DFT results

| compound | system | functional | remark | s-orbital spin population in the atom's PAW sphere [electrons] | α minus β p-electron population in the atom's PAW sphere [electrons] |
|---|---|---|---|---|---|
| amorphous InGaZnO₄ | O atom (neighbours Ga at 1.87 Å (which has 5 O), Zn at 2.03 Å (4 O), In at 2.13 Å (5 O); 3.3 Å from the defect) at an O vacancy (charge +1; the missing O was bonded to 3 In and 1 Zn; nearest metals In at 2.1 Å, In at 2.3 Å, In at 2.4 Å, Zn at 2.4 Å and Zn at 3.0 Å) | HSE06 on r²SCAN geometries | a learned potential made the glass; it may ionize in a larger cell; this form is never the stable one in HSE06 | 0.005 | 0.057 |